Computed values

Crystal  System  Functional  Remark  Result
I in place of one Ni atom 4.0 Å below the Ni/Si-terminated NiSi(111) surface  axes b < a < c  BEEF-vdW on rescaled rev-vdW-DF2 geometries  the same calculation in rev-vdW-DF2 missed its lab check on pure metals; metastable, as a structure with a displaced host atom lies over 1 eV lower  substitution energy (I taken from gaseous HI minus ½ H2, Ni returned to ferromagnetic solid Ni) 6.01 eV
substitutional Ga at a site 3.0 Å below the Mo(100) surface  -  r2SCAN+rVV10 on rescaled rev-vdW-DF2 geometries  the same calculation in rev-vdW-DF2 missed its lab check on pure metals  substitution energy (Ga taken from gaseous GaH3 minus 3/2 H2, Mo returned to solid Mo) -1.79 eV
substitutional Ga at a site 4.6 Å below the Ta(110) surface  -  r2SCAN+rVV10 on rescaled rev-vdW-DF2 geometries  the same calculation in rev-vdW-DF2 missed its lab check on pure metals  substitution energy (Ga taken from gaseous GaH3 minus 3/2 H2, Ta returned to solid Ta) -1.94 eV
Sb in place of one Si atom in the top plane of the Si-terminated Mo3Si(110) surface  -  r2SCAN+rVV10 on rescaled rev-vdW-DF2 geometries  the same calculation in rev-vdW-DF2 missed its lab check on pure metals  substitution energy (Sb taken from gaseous SbH3 minus 3/2 H2, Si returned to solid Si) -1.92 eV; segregation energy (from the like site 3.2 Å deep, negative if this site is favored) -2.41 eV
Si-terminated C54 TiSi2(111) slab with Ta substituted at one Si site 4.4 Å below the surface  axes a < b < c  r2SCAN+rVV10 on rescaled rev-vdW-DF2 geometries  the same calculation in rev-vdW-DF2 missed its lab check on pure metals; the clean surface is partly reconstructed  substitution energy (Ta taken from solid Ta, Si returned to solid Si) 1.53 eV
P in place of one Rh atom 4.0 Å below the Rh(110) surface  -  BEEF-vdW on rescaled rev-vdW-DF2 geometries  the same calculation in rev-vdW-DF2 missed its lab check on pure metals  substitution energy (P taken from gaseous PH3 minus 3/2 H2, Rh returned to solid Rh) -0.48 eV; segregation energy (from the like site 5.2 Å deep, negative if this site is favored) -0.02 eV
one aluminum atom incorporated on the cobalt sublattice of CoSi2 at 0.7 Å below the silicon-terminated (111) face  Al relaxes off the site  RPBE on rescaled rev-vdW-DF2 geometries  the same calculation in rev-vdW-DF2 missed its lab check on pure metals; the thin clean slab is slightly more stable with its upper planes slid  substitution energy (Al taken from solid Al, Co returned to ferromagnetic solid Co) 1.13 eV; segregation energy (from the like site 3.8 Å deep, negative if this site is favored) -1.19 eV
F_Al defect 2.2 Å beneath the Al/Ir-terminated (110) surface of IrAl  -  RPBE on rescaled rev-vdW-DF2 geometries  the same calculation in rev-vdW-DF2 missed its lab check on pure metals; metastable, as the impurity lies over 1 eV lower away from the site  substitution energy (F taken from gaseous HF minus ½ H2, Al returned to solid Al) 6.16 eV; segregation energy (from the like site 4.4 Å deep, negative if this site is favored) 0.08 eV
substitutional Pt at a site 4.4 Å below the Ir(111) surface  -  BEEF-vdW on rescaled rev-vdW-DF2 geometries  the same calculation in rev-vdW-DF2 missed its lab check on pure metals  substitution energy (Pt taken from solid Pt, Ir returned to solid Ir) 0.25 eV
substitutional hafnium on an titanium site in a-Ti42C17N41  mean over sites  r2SCAN  not checked against measurements; a learned potential made the glass  substitution energy (against bulk Hf and bulk Ti) 0.19 eV
F in place of one Si atom 2.7 Å below the Si-terminated hexagonal MoSi2(10-11) surface  F relaxes off the site  r2SCAN+rVV10 on rescaled rev-vdW-DF2 geometries  the same calculation in rev-vdW-DF2 missed its lab check on pure metals  substitution energy (F taken from gaseous HF minus ½ H2, Si returned to solid Si) 2.68 eV; segregation energy (from the like site 4.5 Å deep, negative if this site is favored) -0.57 eV
H_Al defect 2.1 Å beneath the Al/Ni-terminated (110) surface of NiAl  H sits at the side of the vacancy, whose formation is included  RPBE on rescaled rev-vdW-DF2 geometries  the same calculation in rev-vdW-DF2 missed its lab check on pure metals  substitution energy (H taken from gaseous ½ H2, Al returned to solid Al) 2.56 eV; segregation energy (from the like site 4.2 Å deep, negative if this site is favored) -0.03 eV
substitutional C at a site 0.3 Å below the Ru(10-11) surface  C relaxes off the site  BEEF-vdW on rescaled rev-vdW-DF2 geometries  the same calculation in rev-vdW-DF2 missed its lab check on pure metals  substitution energy (C taken from gaseous CH4 minus 2 H2, Ru returned to solid Ru) 2.36 eV; segregation energy (from the like site 4.4 Å deep, negative if this site is favored) -2.17 eV
Mg in place of one Co atom 3.0 Å below the Co/Si-terminated CoSi(100) surface  -  rev-vdW-DF2  this method missed its lab check on pure metals; the clean slab may be magnetic  substitution energy (Mg taken from solid Mg, Co returned to ferromagnetic solid Co) 1.81 eV
substitutional rhodium on an tantalum site in a-Ta4N  mean over sites  r2SCAN  not checked against measurements; a learned potential made the glass  substitution energy (against bulk Rh and bulk Ta) -0.07 eV
indium incorporated at one Si lattice site 0.4 Å beneath the NbSi2(10-12) surface (Si-terminated)  -  r2SCAN+rVV10 on rescaled rev-vdW-DF2 geometries  the same calculation in rev-vdW-DF2 missed its lab check on pure metals  substitution energy (In taken from gaseous InH3 minus 3/2 H2, Si returned to solid Si) -1.79 eV; segregation energy (from the like site 4.1 Å deep, negative if this site is favored) -1.58 eV